MoN2Ta (P3m1) was studied in SevenNet-l3i5 (machine-learned potential), where its wavenumber of the lowest-lying optical phonon at the Brillouin zone centre (negative if imaginary) equals 70.53 cm^-1.
Within Stillinger-Weber (force field), Cd3HgZn2S6 (Cm) (+2.4% uniaxial strain along [100], other dimensions held) is found to have a strain energy of 4.377 meV per atom and a uniaxial normal stress (compression negative) of 2.562 GPa.
CoNb2O6 (P42/mnm) was studied in rSCAN, where its magnetic moment per atom equals 0.3 μ_B/atom.
ordered Si0.5Ge0.5 (I-4m2) was studied in DFT (PBEsol), where its C33 equals 136.3 GPa, its C44 equals 66.98 GPa, its ν (Hill average) equals 0.223, its empirically predicted hardness H_V equals 8.373 GPa, its longitudinal wave speed c_L in a polycrystal equals 6.320 km s⁻¹ and its v_t (polycrystal) equals 3.772 km s⁻¹.
WZ AlAs was studied in DFT (PBEsol), where its formation energy equals -0.4 eV/atom. In experiments on AlAs (F-43m), the formation enthalpy is -28 kcal/mol.
Within DFT (PBEsol), BaS3Ta (P6_3/mmc) is found to have a bulk modulus B_0 of 57 GPa.
TaN (Fm-3m) (on the lattice of VN) was studied in DFT (PBEsol), where its N(E) within ~0.2 eV of E_F equals 0.309 states/eV per atom and its mean Fermi velocity ⟨v_F⟩ equals 12.04 10⁵ m/s.
CaO6Pb2Sr (P4/mmm) was studied in PW91, where its formation energy equals -1.5 eV/atom.
AsNa3Se3 (P2_13) was studied in DFT (PBEsol), where its effective mass of electrons equals 1.82 m₀.
GeSi2 (Cm) was studied in DFT (PBEsol), where its unit cell dimension a equals 16.95 Å, its unit-cell parameter b equals 3.894 Å, its c lattice constant equals 7.785 Å, its D_calc equals 3.420 g/cm³, its average distance from each atom to its closest neighbor equals 2.371 Å and its conventional unit-cell parameter β equals 103.3 °.
SiSn (R3m) (-2% biaxial strain in the (0001) plane) was studied in PET-OMat-S (machine-learned potential), where its strain energy equals 8.969 meV per atom and its average in-plane stress (σ_xx + σ_yy)/2 (tensile > 0) equals -2.667 GPa.
Within PET-OMAD-S (machine-learned potential), C6MoTa2Zr3 (P3m1) is found to have a V/N of 12 Å^3/atom.